clean CoSi2(111) with the surface stacking sequence Si/Co/Si, S atom (bonded to 3 Si of the surface) of adsorbed atomic S, coverage 0.91 × 10¹⁴ cm⁻²; PBEsol ΔSCF on r2SCAN+rVV10 geometries (remark: not checked against measurements; a bond of the surface opens); core-level S 2p3/2 binding-energy shift (relative to S bonded to 2 H in gaseous H2S, after adding the adsorbate-free surface's work function): -3.21 eV
aluminum adatom on free-standing single-layer 1T-SnSe2; dielectric-dependent range-separated hybrid r2SCAN; most stable charge with Fermi level in mid gap: 1 e; highest stable charge: 1 e; lowest stable charge: 0.00 e
gaseous InH2(OMe)⁺, doublet, cation of: dihydrido(methoxo)indium; ωB97X-D3(BJ); In-H distance (center to ligand): 1.667 Å; In-O distance: 2.267 Å; H-In-H angle: 163 degrees; H-In-O angle: 98 degrees
amorphous phase of In-Ga-Zn-O with 1:3:2 cation stoichiometry, Ga atom (bonded to 4 O; 2.89 Å from the defect) at interstitial H (charge +1; as a hydroxyl; nearest metals Ga at 2.3 Å, Zn at 2.7 Å, In at 2.7 Å, Ga at 2.9 Å and In at 2.9 Å); DFT (r2SCAN) (remark: not checked against measurements; a learned potential made the glass; without the cell's charged background, about 0.2 eV higher per unit of positive charge; with the core hole its sign may differ); initial-state Ga 1s binding-energy shift (relative to its element's mean in the defect-free film): 0.03 eV; initial-state Ga 1s binding-energy shift (relative to the same atom without the defect): 0.01 eV
gas-phase dissociative ionization e⁻ + SiH(OMe) → SiH + OCH3⁺ (rearranged) + 2 e⁻; CCSD(T)//ωB97X-D3(BJ) (remark: not checked against measurements); thermochemical threshold energy at 0 K: 11.82 eV
clean AlN(10-10), surface Al atom (bonded to 3 N, and to O of the adsorbate; 0.1 Å below the adsorbate-free surface's top heavy atom) beside intact adsorbed MeOH, coverage 1.08 × 10¹⁴ cm⁻²; PBEsol ΔSCF on r2SCAN+rVV10 geometries (remark: its lab check passed, but had no case like this; its calibration, in a metal, may not carry over; at best metastable, as a reacted form is lower); core-level Al 2p3/2 binding energy (from the vacuum level of the adsorbate-free surface, calibrated to one measured line): 78.09 eV
gas-phase dissociation MeCN → CMe + N, parent molecule: acetonitrile; ωB97M-V//ωB97X-D3(BJ) (remark: not checked against measurements); bond dissociation energy at 0 K: 9.21 eV
Ru(0001), with a full layer of H in fcc hollows, C atom (in C4H9O; bonded to 2 H and 2 C; one of 2 alike) of reacted butanal (turned into C4H9O (with H from the slab, on Ru)), coverage 0.99 per nm²; r2SCAN on r2SCAN+rVV10 geometries (remark: other products may be lower; the hole is probably overscreened in this small cell); Bader charge of C (with the core hole, counting its charge): -1.06 e; adsorbate's gain of Bader electrons with the core hole (which overstates the charge transfer): 0.26